crystal  space group  case  theory  remark  result
pristine (001) facet of m-HfO₂  -  surface O atom (bonded to 2 Hf, and to Ga of the adsorbate; level with the adsorbate-free surface's top heavy atom) beside intact adsorbed GaEt3, coverage 0.95 per nm²  r2SCAN ΔSCF on r2SCAN+rVV10 geometries  its lab check passed, but had no case like this; the surface is metastable, as it has a lower form  BE(O 1s) relative to E_vac of the surface prior to adsorption (single-line experimental calibration) 535.68 eV; O 1s BE shift from the substrate signal -0.37 eV; initial-state part of BE(O 1s) − BE(substrate O 1s) -0.36 eV; final-state (screening) contribution to the O 1s binding energy shift from the substrate line -0.01 eV
bare InP(110)  -  band of the P-Si stretch of Si bonded to three C and P (one mode per cell) at the reacting site after the step SiMe3(NMe2) → SiMe3* + NMe2*, 1.5 nm² cell  DFT (PBEsol)  not checked against measurements; the product may have lower forms; rough, from few k-points  in-plane infrared intensity Ix + Iy per cell 28 km/mol
orthorhombic titanium monosilicide (TiSi)  Pnma, #62  Al_Si  PBEsol on r2SCAN geometries  not checked against measurements  defect formation energy of dissolved Al, chemical potentials fixed by bulk Al and bulk Si 1.08 eV
dimerized Ge(100)-(2×1) with one terminal Ge-H bond per dimer atom  -  etch step F2(g) → 2 F (together on a further Ge), with the surface's Ge-Ge parted (the first reaction of F2 near the Ge-Ge dimer bond of (*Ge)2(*GeH)GeF), 1.28 nm² cell  rev-vdW-DF2//r2SCAN+rVV10  not checked against measurements; a state is metallic, and so sensitive to the k-mesh; a state may be no true minimum; a structure isn't fully relaxed  E_ads = E(surface + reactant) − E(surface) − E(reactant) -0.16 eV